Simulation summary

compound & symmetry & method & theoretical VBM–CBM gap [eV] \\
\hline
hexagonal BaHg$_{2}$Te$_{3}$ & P$\bar{6}$2m & r2SCAN+rVV10 & 1.00 \\
Ca5Al6O14 & Cmc21 & DD-r2SCANH & 7.89 \\